Crystal	Space group	Case	Functional	Remark	Result	experimental value
Al5 Ga1 N6	Cm, monoclinic	-	PET-MAD-S 1.6 (machine-learned potential)	-	ΔEf -1.49 eV atom⁻¹	-
rock-salt CsI	-	+1% biaxial strain in the (111) plane	PBEsol	-	low-frequency dielectric constant 5.6	unstrained CsI (CsCl structure, Pm-3m): static permittivity = 6.46 (200 K)
PtPdSi2	Pmc21	+3% biaxial strain in the (001) plane, other dimensions held	AM05	-	density of states within about 0.2 eV of the Fermi energy 0.269 states/eV per atom	-
Ga1 Sb1	-	-	RPBE+D3	-	V/N 29.6 Å³/atom	-
4H-ZnS	P6₃mc, hexagonal	started as P63mc (form 2)	LDA	doubtful: it includes the strain energy of another functional's geometry	relative energy vs. the wurtzite polymorph -1.91 meV per atom	-
NbWS4	Cm	-	PBE+D3(BJ)	-	smallest first-neighbour distance of tungsten 2.407 Å; longest W–X distance (X = first-shell neighbor) 2.421 Å	-
Ga4N3As	Cm	-	PBE	-	V/N 14.4 Å³/atom	-
B2 RuNb	-	-	LDA	-	density of states within about 0.2 eV of the Fermi energy 1.489 states/eV per atom; ⟨vF⟩ 3.533 10⁵ m/s	-
O6 Pb1 Sr1 Ti2	P4/mmm, tetragonal	-1% biaxial strain in the (001) plane	vdW-DF-cx	doubtful	hole effective mass (harmonic mean over directions) 1.408 m_e	-
Ge1 Si3 Ta4	Pmmm, orthorhombic	-	PBEsol	-	ρ 11.67 g/cm3; average nearest-neighbour interatomic distance 2.580 Å; lattice parameter along the a axis 3.545 Å; lattice parameter b 4.677 Å; c-axis lattice parameter 7.559 Å; average nearest-neighbor distance at the 12-coordinate Ta site 2.844 Å	-
C1 Ge1 Si6	Pm, monoclinic	+2% biaxial strain in the (010) plane	GFN1-xTB (tight binding)	-	V/N 19.8 Å³/atom	-
Ba1 Bi1 Na1 O6 Ti1	F4̄3m, cubic	-	HSE03	-	theoretical band gap 1.98 eV	-